Computed values

Calculations on Ni2In on a 6H-SiC(000-1) substrate with r2SCAN with HSE06 band edges (remark: this method failed its lab check) yield an Ec − EF at the interface of 1.22 eV and an EF − Ev at the interface of 1.69 eV. With r2SCAN+rVV10 with HSE06 band edges, we obtain for the tetragonal chromium dioxide (100)/C-type dysprosium oxide (110) contact (remark: this method failed a lab check: a barrier's change between two metals on one substrate; 4f levels left out) an Ec − EF at the interface of 3.23 eV and an EF − Ev at the interface of 2.26 eV. With r2SCAN with HSE06 band edges, we obtain for vanadium monoboride on an AlGaSb2(001) substrate (remark: this method failed its lab check) an Ec − EF at the interface of 0.25 eV and an EF − Ev at the interface of 0.60 eV. Calculations on WIr on a c-BN(001) substrate with r2SCAN with HSE06 band edges (remark: this method failed its lab check) yield an Ec − EF at the interface of 3.77 eV and an EF − Ev at the interface of 2.01 eV. With r2SCAN with HSE06 band edges, we obtain for Ru on AlAs(110) (remark: this method failed a lab check: a barrier's change between two contacts on one III–V crystal; this method failed a lab check: a barrier's change between two nitrides or other such compounds on Si or Ge) an Ec − EF at the interface of 0.56 eV and an EF − Ev at the interface of 1.43 eV. With r2SCAN+rVV10 with HSE06 band edges, we obtain for the α-Al(100)/monoclinic gallium oxide (100) contact (remark: this method failed a lab check: a barrier's change between two metals on one substrate) an Ec − EF at the interface of -0.05 eV and an EF − Ev at the interface of 4.22 eV. With r2SCAN+rVV10 with HSE06 band edges, we obtain for the orthorhombic nickel monosilicide (001)/trigonal Cs2PtC2(10-10) contact (remark: this method failed a lab check: a barrier's change between two metals on one substrate) an Ec − EF at the interface of 1.22 eV and an EF − Ev at the interface of 0.30 eV. With r2SCAN+rVV10 with HSE06 band edges, we obtain for the AlB2-type yttrium disilicide (11-20)/rhombohedral alumina(0001) contact (remark: this method failed a lab check: a barrier's change between two metals on one substrate) an Ec − EF at the interface of 4.34 eV and an EF − Ev at the interface of 3.86 eV. Calculations on I4/mmm In(001) on P42/nmc ZrO2(001) with r2SCAN+rVV10 with HSE06 band edges (remark: this method failed a lab check: a barrier's change between two metals on one substrate) yield an Ec − EF at the interface of 0.94 eV and an EF − Ev at the interface of 4.76 eV. With r2SCAN with HSE06 band edges, we obtain for Ir2Si on Si(111), with segregated Ge (remark: this method failed its lab check) an Ec − EF at the interface of 0.82 eV and an EF − Ev at the interface of 0.29 eV. Calculations on the cubic hafnium dodecaboride (100)/tetragonal Ba2OTe(001) contact with r2SCAN+rVV10 with HSE06 band edges (remark: this method failed a lab check: a barrier's change between two metals on one substrate) yield an Ec − EF at the interface of 0.63 eV and an EF − Ev at the interface of 1.78 eV. With r2SCAN with HSE06 band edges, we obtain for Mg2Y on a germanium(111) substrate (remark: this method failed its lab check) an Ec − EF at the interface of 0.33 eV and an EF − Ev at the interface of 0.32 eV.